DFT (r2SCAN) run on cubic carbon [Fd-3m, cubic], Cu_i, q = -2, 1 unpaired spin finished: on-site force constant of Cu along the softest direction = 11.3 eV/Å², intermediate principal value of the onsite force-constant tensor Φii of the copper atom = 34.7 eV/Å², on-site IFC of Cu (stiffest axis) = 52.0 eV/Å²